Calculated properties

PBEsol run on trigonal Be₃HgS₃Te (P3m1) finished: volume = 18.7 Å³ per atom
r2SCAN run on monoclinic MgNa₄Si₂Se₆ (C2), -3% uniaxial strain along [100], other dimensions held (remark: doubtful) finished: hole mass (harmonic mean over directions) = 1.333 m_e
PET-OMat-S (machine-learned potential) run on tetragonal SnCd₂La₅ (I4/mcm), -3.6% biaxial strain in the (001) plane finished: volume = 32.5 Å³ per atom
PBEsol+D3(BJ) run on tetragonal TeO₂Br₂ (P4/mmm) finished: density of states within about 0.2 eV of the Fermi level = 0.643 states/eV per atom
EAM (force field) run on Co2Pd3Ni3 (Pm) finished: bulk modulus = 161 GPa
r2SCAN run on monoclinic Ta₃Hf₂Cr₃C₈ (P2/m), +4.5% uniaxial strain along [001], other dimensions held finished: density of states within about 0.4 eV of the Fermi level = 0.318 states/eV per atom, spin polarisation near the Fermi level = 40.90 %, largest spin moment on one atom = 2.508 μB
LDA run on tetragonal NiPt₆Fe (P4/mmm), +2% biaxial strain in the (001) plane finished: magnetic moment = 0.57 μB per atom
PET-OMat-S (machine-learned potential) run on MgZn3S3Te (R3m) finished: lowest optical phonon at the zone centre (negative if imaginary) = 43.95 cm⁻¹
PBEsol run on cubic Tl₃Er (Pm3̄m) finished: magnetic moment = 0.00 μB per atom
CAM-B3LYP run on PbZn4S3Se2 (R3m) finished: theoretical smallest direct gap = 4.527 eV
HSE06 run on zinc-blende CdTe (F-43m), +4.5% shear strain between [001] and [110] finished: theoretical band gap = 1.38 eV; vs observed: unstrained CdTe (zinc blende, F-43m): band gap 1.5 eV
optB88-vdW run on COTe (R3m), -1% uniaxial strain along [11-20] (remark: doubtful: the differences between the cells may be largely numerical noise or rounding; without LO-TO splitting) finished: highest zone-center phonon = 1862 cm⁻¹
AM05 run on InAlO3 (R3c), on the lattice of BiAlO3 finished: theoretical band gap = 1.87 eV
PBEsol+DMFT run on VSn2TaTe7Se (Pm), at 4 GPa finished: largest lasting moment of a d shell in the paramagnet = 0.992 μB, largest instantaneous moment of a d shell = 2.133 μB, mass enhancement of the quasiparticles = 1.388
N12-SX run on C14H10 (P21), at 3 GPa finished: theoretical band gap = 3.36 eV
LDA run on tetragonal NbLaS₄ (I4₁/a) finished: formation energy = -1.45 eV per atom